Simulation summary

1. Si (Fd-3m), Bi solute atom at an Si lattice site, coherent TB on (111),, defect charge of +1: PBEsol on rescaled r²SCAN geometries (VASP) (remark: not checked against measurements) ΔE_seg (site adjacent to the fault plane, nearest position, negative = segregation favored) -0.067 eV
2. amorphous HfO2 with 6.7 OH per nm², reaction O-H* + HfI4 → O-HfI3* + HI at a full inhibitor layer of aniline (bound by aniline + OH* → C6H6N* + H2O; 4.2 per nm²), less one molecule per cell,, 1.19 nm² cell: ωB97M-V//r²SCAN+rVV10 (remark: not checked against measurements; one patch of a glass that a learned potential made) TS energy relative to separated reactants -0.19 eV, activation barrier relative to the adsorbed state 0.72 eV, TS energy on the inhibited surface relative to that on the uninhibited surface, each at its best site 2.07 eV, E(adsorbed products) − E(separated reactants) -0.95 eV, reaction energy including product desorption, relative to the separated reactants -1.57 eV
3. reaction Ti(N(CH3)2)(Cp)* → Ti(N(CH3)2)* + (Cp)* on Si-terminated C49-TiSi2(021) (axes a < c < b): RPBE//rev-vdW-DF2 (remark: this method puts whole depositions too far uphill) reaction energy with each species adsorbed separately 0.50 eV
4. clean Pt(111), ordered monolayer of the thiol C18H38S (R-SH → RS* + ½ H2, R = octadecyl): BEEF-vdW on rev-vdW-DF2 geometries (remark: not checked against measurements; a small difference, which magnifies errors) reaction energy per additional molecule as coverage goes from 3.75 to 4.28 nm⁻² (negative if favourable) -1.2 eV, reaction energy per additional molecule as coverage goes from 4.28 to 5.00 nm⁻² (negative if favourable) 0.0 eV
5. gas-phase dissociative ionization e⁻ + Si(tBu)F2 → SiF2⁺ + tBu + 2 e⁻: ωB97M-V//ωB97X-D3(BJ) (remark: not checked against measurements) thermodynamic threshold (T = 0 K) 12.02 eV
6. low-density amorphous InGaZnO4 (5.53 g/cm³), O atom (neighbours Ga at 2.10 Å (which has 4 O), In at 2.13 Å (5 O), In at 2.13 Å (6 O), In at 2.19 Å (6 O); 3.84 Å from the defect) at interstitial H (charge -1; as H on metal; nearest metals Ga at 1.7 Å, Zn at 1.8 Å, Zn at 2.1 Å, Zn at 3.3 Å and Ga at 3.7 Å): HSE06 ΔSCF on r²SCAN geometries (remark: not checked against measurements; a learned potential made the glass; usually not the lowest form at this charge; includes a lasting rearrangement of the glass; without the cell's charged background, about 0.2 eV higher per unit of positive charge) oxygen 1s core-level binding energy minus its mean value in the film without defects -0.18 eV
7. Langmuir–Hinshelwood step RhF5* + AlH3F* → RhHF5* + AlH2F* on Rh(111): harmonic transition-state theory on rev-vdW-DF2 (remark: this method missed its lab check on barriers; a bond is so stretched that an adsorbate may be little more than its pieces; a much lower path may exist; only an estimate, as no saddle converged; further bonds break past the saddle) log10 of the reverse reaction rate per site in s⁻¹ at unit coverages and 300 °C 2.0
8. AlOs (Pm-3m), B_i diffusion, P_B2H6 = P_H2 = 1 bar, hypothetical dilute solution with compound formation suppressed: r²SCAN + harmonic transition-state theory (remark: not checked against measurements) log10 permeability in atoms/(m·s) at 100 °C -9.1, log10 permeability in atoms/(m·s) at 400 °C 7.7
9. otherwise H-covered 4H-SiC(0001), reaction H(g) + CH3* → CH2* + H2(g) (abstraction by a radical) at a surface Si atom, neighbouring Si site occupied by H, cell area 0.98 nm²: r²SCAN+rVV10 (remark: not checked against measurements) E_rxn (separated products vs. separated reactants) -0.22 eV
10. amorphous In-Ga oxide (In:Ga = 1:1), O atom (bonded to 3 Ga; 3.92 Å from the defect) at interstitial H (charge -1; as H on metal; nearest metals Ga at 1.6 Å, Ga at 2.0 Å, Ga at 2.8 Å, In at 3.2 Å and In at 3.2 Å): HSE06 on r²SCAN geometries (remark: such values missed their lab check; a learned potential made the glass; usually not the lowest form at this charge) ¹⁷O quadrupole coupling C_Q (eQV_zz/h) 5.49 MHz
11. gaseous AlMe2(NHMe), name: dimethyl(methylamido)aluminium: ωB97M-V without VV10//ωB97X-D3(BJ) (remark: not checked against measurements) electronic contribution to the mean static polarizability 11.1 Å^3
12. one Rh atom adsorbed on 6% biaxially tensile-strained free-standing pristine graphene: rev-vdW-DF2 on r²SCAN+rVV10 geometries (remark: not checked against measurements) through-sheet diffusion barrier from where the atom lands 3.95 eV
13. MoSi2 (I4/mmm), C11b structure, under a constant hydrostatic pressure of 4 GPa, in shear on (110) along [1-11], other stresses relaxed, stress and strain counted from the hydrostatic state: r2SCAN bond length d of the most stretched Si–Si pair at a shear strain of 17.5% 2.857 Å, bond length d of the most stretched Si–Si pair at a shear strain of 21% 2.910 Å, bond length d of the most stretched Si–Si pair at a shear strain of 24.5% 2.961 Å, bond length d of the most stretched Si–Si pair at a shear strain of 28% 3.012 Å, bond length d of the most stretched Si–Si pair at a shear strain of 31.5% 3.057 Å
14. wz-AlN:B (16.7 at.% of cations) with B in unbroken [0001] columns, no external stress, supercell composition Al40B8N48: r²SCAN+rVV10 (remark: this method missed its lab check) high-frequency dielectric constant perpendicular to the c axis 4.32, high-frequency relative permittivity ε_∞ along c 4.49
15. acid dissociation C2H3O3⁻ ⇌ C2H2O3²⁻ + H⁺ in aqueous solution, ligand, in any protonation state: glycolate: ωB97M-V/SMD//B3LYP-D4 with no outer waters and a literature proton hydration energy (remark: this method missed its lab check; the method's mean absolute error on like measurements is 3.0 log units) pKa value at 25 °C 25.5, standard-state reaction Gibbs free energy (25 °C) 145.6 kJ mol⁻¹
16. HfI4 adsorbed on bare Cu2O(111), coverage 0.81 per nm², intact: r²SCAN+rVV10 (remark: partly dissociated, with a bond stretched by over 18%; the surface is metastable, as it has a lower form; at best metastable, as a reacted form is lower in r2SCAN+rVV10; a bond of the surface opens) deformation energy of the surface 3.05 eV, molecular deformation energy on adsorption 3.48 eV, interaction energy of the deformed adsorbate and surface -11.70 eV, nonlocal vdW term of the adsorption energy -0.85 eV, ΔZPE_ads 0.02 eV, highest harmonic wavenumber of the adsorbate 184 cm-1